* monoclinic K2TeI6 [P21/c, monoclinic]: r2SCAN+rVV10 b-axis electron effective mass 0.58 m_e, electron effective mass at 4° from c* 0.72 m_e, electron effective mass in a direction tilted 4 degrees from the a axis 1.2 m_e
* monoclinic CsAc(HF2)2F2 [C2/c, monoclinic]: r2SCAN effective electron mass at 13° to the a* axis 0.49 m_e, electron effective mass perpendicular to that direction 0.50 m_e